Formula	Case	Theory	Remark	Result
Zn on the Al site at the Σ3 (112)[1-10] symmetric tilt grain boundary of CsCl-type NiAl	1.24 solute atoms per nm²	PBEsol + Landauer transport	the same calculation in r2SCAN missed its lab check on pure metals' clean boundaries; may not be converged	added area-specific resistance vs. the undoped boundary 0.004 fΩ m²; resistance–area product (RA) 0.284 fΩ m²; average probability of electron reflection 23.0 %; areal Landauer conductance 0.8093 ×10¹⁵ S/m²
interstitial O at the (011) twin boundary in C54 TiSi2	3.53 solute atoms per nm², with a the shortest axis and c the longest	LAK + Landauer transport	the same calculation in r2SCAN missed its lab check on pure metals' clean boundaries	added area-specific resistance vs. the undoped boundary 0.862 fΩ m²; resistance–area product (RA) 1.67 fΩ m²; average probability of electron reflection 50.8 %; areal Landauer conductance 0.3034 ×10¹⁵ S/m²
Al at the Σ5 (210)[001] symmetric tilt grain boundary in fcc Ir	substituting for Ir, 1.21 solute atoms per nm²	PBEsol+SOC + Landauer transport	the same calculation in r2SCAN missed its lab check on pure metals' clean boundaries; may not be converged	added area-specific resistance vs. the undoped boundary 0.105 fΩ m²; resistance–area product (RA) 0.602 fΩ m²; average probability of electron reflection 54.0 %; areal Landauer conductance 0.8983 ×10¹⁵ S/m²
solute oxygen at the asymmetric (10 -6 -4 1)/(8 -6 -2 -9) interface between two hcp ruthenium grains misoriented by 70°	lowest arrangement found, 3.97 solute atoms per nm²	LAK + Landauer transport	the same calculation in r2SCAN missed its lab check on pure metals' clean boundaries; the solute changed the boundary's structure; a lower structure may exist	added area-specific resistance vs. the undoped boundary 0.132 fΩ m²; resistance–area product (RA) 0.897 fΩ m²; mean probability of electron backscattering into the (10 -6 -4 1) grain for incidence from that grain 56.0 %; mean probability of electron backscattering into the (8 -6 -2 -9) grain for incidence from that grain 61.3 %; areal Landauer conductance 0.6537 ×10¹⁵ S/m²
interstitial N at the asymmetric 52.2° grain boundary (3 -4 0)/(2 -11 10) (Σ75) in fcc Cu	site ranked 3 of 90 from the most stable by a learned potential, 1.04 solute atoms per nm²	r2SCAN + Landauer transport	this method missed its lab check on pure metals' clean boundaries; may depend on the cell's size; may not be converged	added area-specific resistance vs. the undoped boundary 0.1 fΩ m²; resistance–area product (RA) 0.296 fΩ m²; average probability of electron reflection 25.7 %; areal Landauer conductance 0.8682 ×10¹⁵ S/m²
Si at the Σ9 (114)[1-10] symmetric tilt grain boundary in bcc Mo	substituting for Mo, 2.37 solute atoms per nm²	PBEsol + Landauer transport	the same calculation in r2SCAN missed its lab check on pure metals' clean boundaries	added area-specific resistance vs. the undoped boundary -0.012 fΩ m²; resistance–area product (RA) 0.829 fΩ m²; average probability of electron reflection 51.2 %; areal Landauer conductance 0.6183 ×10¹⁵ S/m²
Ti on the Ru site at the Σ3 (112)[1-10] symmetric tilt grain boundary of CsCl-type RuAl	2.29 solute atoms per nm²	r2SCAN + Landauer transport	this method missed its lab check on pure metals' clean boundaries; the solute changed the boundary's structure; may not be converged	added area-specific resistance vs. the undoped boundary 0.46 fΩ m²; resistance–area product (RA) 1.12 fΩ m²; average probability of electron reflection 60.4 %; areal Landauer conductance 0.5414 ×10¹⁵ S/m²
MnP-type NiSi (011) twin boundary with S in place of Ni	3.01 solute atoms per nm²	LAK + Landauer transport	the same calculation in r2SCAN missed its lab check on pure metals' clean boundaries; the solute changed the boundary's structure; may not be converged	added area-specific resistance vs. the undoped boundary 0.77 fΩ m²; resistance–area product (RA) 2.66 fΩ m²; average probability of electron reflection 59.8 %; areal Landauer conductance 0.2249 ×10¹⁵ S/m²